Computed values

At the PBEsol on HSE06 geometries level, Ga on In's site next to a vacancy of In in bixbyite In2O3 (Ia-3) (charge 0, spin 1/2, on the In site with 6 O at a mean 2.19 Å and the In site with 6 O at a mean 2.19 Å, about C1 symmetry, nucleus: In with 6 O at 2.10 to 2.47 Å, 3.33 Å from the atom with the most spin) (remark: the isotropic part lacks core polarization) shows a Fermi contact hyperfine parameter a of ¹¹⁵In of -29.2 MHz and an axial hyperfine parameter b for indium-115 (with A∥ = a + 2b) of 0.79 MHz.
At the PBEsol on HSE06 geometries level, the Al–O complex ($\mathrm{Al_{Ga}}$–$\mathrm{O_{i}}$) in InGaZnO$_{4}$ (P2/m) (Ga and Zn ordered in rows, charge +1, spin 1/2, about Cs symmetry, nucleus: In with 6 O at 2.13 to 2.36 Å, 2.36 Å from the atom with the most spin) (remark: the isotropic part lacks core polarization) shows a Fermi contact hyperfine parameter a of ¹¹⁵In of -17.1 MHz and an axial hyperfine parameter b for indium-115 (with A∥ = a + 2b) of -0.58 MHz.